Simulation summary

Crystal & Symmetry & Theory & Mean Bader charge (Sr) [e] & Mean Bader charge (Y) [e] & Mean Bader charge (Al) [e] & Mean Bader charge (Se) [e] \\
\hline
strontium yttrium aluminum selenide SrYAlSe$_{4}$ & P2$_{1}$/m & r2SCAN+rVV10 & 1.56 & 1.99 & 2.25 & -1.45 \\